With r2SCAN+U, we obtain for Li3Cu4FeO8 [C2/m] a m(Fe) of 3.99 μB.